formula	symmetry	case	method	surface energy per unit area [J m-2]
Fe2AlGe	I4/mmm	(101) surface	r2SCAN meta-GGA	1.27
AlO(NO3)	No. 4	(1 0 0) surface plane	r2SCAN meta-GGA	0.36
V3Tc4Mn	No. 229	(3 1 0) surface plane	r2SCAN+rVV10	3.50
Bi2Sb2Se3	R-3m	(10-17) surface	r2SCAN+rVV10	0.56
Co15Ni2Pd	No. 162	(0001) surface plane	r2SCAN meta-GGA	2.45
CsMgCl3·6H2O	C2/c	(001) surface	r2SCAN meta-GGA	0.22
Ba5Sb4	No. 64	(0 0 1) surface plane	r2SCAN+rVV10	0.53
Cs2C2	No. 189	(10-10) surface plane	r2SCAN meta-GGA	0.23
Sm2CrNiSi4	No. 59	(1 1 1) surface plane	r2SCAN meta-GGA	1.53
TiV2C	P4/nmm	(111) surface	r2SCAN meta-GGA	2.33
CuIn4O3(OH)9	P1	(001) surface	r2SCAN+rVV10	1.01
InSn3Sb	C2/m	(60-1) surface	r2SCAN+rVV10	0.69
Zr3O	No. 166	(11-23) surface plane	DFT (PBEsol)	1.85
CaC2	No. 3	(0 1 1) surface plane	r2SCAN meta-GGA	0.73
ScIn3N4	No. 186	(11-20) surface plane	r2SCAN meta-GGA	1.58
FeCo2Rh2	No. 83	(2 1 1) surface plane	r2SCAN meta-GGA	2.08